According to r2SCAN, a (110) slab of zinc blende BeS (5.2 Å thick film) has an ionization energy of 6.8 eV.
At the PBE0@PBE level, MgSnO<sub>2</sub> (P2<sub>1</sub>/m) shows a calculated band gap of 3.3 eV.
At the PBE+D3(BJ) level, a neutral vacancy on the selenium sublattice (VSe) (site 1 of 3) in ordered WS<sub>0.5</sub>Se<sub>1.5</sub> (P3m1) (24 atoms per supercell) shows a mean outward shift of the defect site's first shell of neighbours of -0.076 Å and a largest shift of a host atom of 0.096 Å.
According to PBE, Pb<sub>4</sub>HfSnSb<sub>2</sub>O<sub>13</sub> (Cm) (remark: doubtful: it includes the strain energy of another functional's geometry) has a formation energy of -1.7 eV per atom.
According to LDA, the (11-20) surface of CuPt-ordered Ga2AsSb (R3m) (8.3 Å film) has an electron affinity of 4.2 eV.
At the PBE+D3 level, Hg substituting for Cu in Cu2AlGaO4 (P-3m1) (1 in 8) (remark: doubtful: it includes the strain energy of another functional's geometry) shows a substitution energy of 1.6 eV.
At the PW91 level, a (11-20) slab of BiPd (P6<sub>3</sub>/mmc) (10.7 Å thick film) (remark: doubtful) shows a density of states within about 0.2 eV of the Fermi level of 0.543 states/eV per atom.
According to MACE-MPA-0 (machine-learned potential), InAl2P2As (P3m1) (remark: without LO-TO splitting) has a highest zone-center phonon of 429 cm⁻¹.
According to PBEsol, Ni<sub>2</sub>InBi (Pmn2<sub>1</sub>) has a density of states within about 0.2 eV of the Fermi level of 0.599 states/eV per atom.
According to PBEsol, a (100) slab of SnSb (Pmna) (12.0 Å thick film) has a calculated band gap of 0.0 eV. Experimentally, bulk SnSb (phase not stated) has a band gap of 0 eV (a metal, no gap).
According to MACE-MPA-0 (machine-learned potential), the (001) surface of KAgSiO3 (C2/c) (5.0 Å film) has a surface energy of 0.0 J/m².
At the MS2 level, Hf<sub>2</sub>TiNiSi<sub>4</sub> (Pm) (remark: doubtful: it includes the strain energy of another functional's geometry) shows an energy of mixing from Ti3NiSi4 and Hf3NiSi4 in the Pm structure of 11.56 meV/atom.